First-principles data

We ran HSE06 on LiGdGeSiN4 (space group I-4) and found that its theoretical band gap is 4.97 eV. We ran r²SCAN on Sr2BeSi (space group R3m) and found that its shear modulus is 19 GPa and its Young's modulus is 47 GPa. When MnNi3Al4 (space group R-3m) is calculated with r²SCAN, the largest atomic moment is 3.30 μB, the magnetisation is 0.00 T, the size of the spin polarisation at Fermi level is 0.00 % and the lead of parallel spins over the best other order is -54 meV per magnetic atom. When Hf3SiO8 (space group P-43m) is calculated with r²SCAN, the density is 9.20 g/cm³ and the cohesive energy is 7.43 eV/atom. We ran derived from HSE06, and from the study of self-trapping (r2SCAN, with the carrier's self-interaction removed), with any spin-orbit correction on BiV3O9 (space group C222_1) and found that its theoretical band gap, with any spin-orbit shift, less the depth of the self-trapped hole's level is 2.42 eV. When Mn2ZnB2 (space group Cmmm) is calculated with r²SCAN, the density is 6.59 g/cm³, the energy above competing phases is 107 meV/atom, the cohesive energy is 4.33 eV/atom and the states at Fermi level is 0.27 per eV per atom. When HfNbO4 (space group C2/m) is calculated with r²SCAN, the volume is 12.2 Å³ per atom. When YZrCu2As3 (space group R3m) is calculated with r²SCAN, the bulk modulus is 104 GPa. We ran r²SCAN on LaCuSb2 (space group I4/mmm) and found that its shear modulus is 33 GPa and its Young's modulus is 86 GPa. We ran G0W0 from r2SCAN (with r2SCAN's spin-orbit coupling added) on AgAlTeS (space group I2_12_12_1) and found that its theoretical least direct gap by G0W0 with spin-orbit coupling is 2.37 eV and its theoretical excess of the least direct gap over the band gap by G0W0 with spin-orbit coupling is 0.17 eV. We ran r²SCAN on Ni8OSe15 (space group P1) and found that its largest atomic moment is 1.28 μB. We ran r2SCAN+rVV10 on TlHo2(AsO4)3 (space group I41/a) and found that its energy of formation is -2.21 eV per atom.